Ni2Y3Si2 (space group Immm), (010) surface plane, 10.1-Å-thick slab by HISS → density of states within about 0.2 eV of the Fermi level 0.601 states/eV per atom